Simulation summary

formula, symmetry, system, functional, remark, result
TlInS, "P3m1, #156", -, HSE06, -, mean atomic volume 29.0 Å³/atom
Hf₂ZrMoSi₂, "Fmm2, #42", -, PET-OMAD-S (machine-learned potential), without LO-TO splitting, highest-frequency Γ mode without LO–TO splitting 373 cm^-1
ZrNb₂W₃, "P4/mmm, #123", keeping the MoNb₂W₃ lattice, r2SCAN, without LO-TO splitting, highest-frequency Γ mode without LO–TO splitting 264 cm^-1
Cs₂SICl₃Br₂, "Fmm2, #42", -, PBEsol+D3(BJ), doubtful: it includes the strain energy of another functional's geometry, E_f -1.21 eV atom⁻¹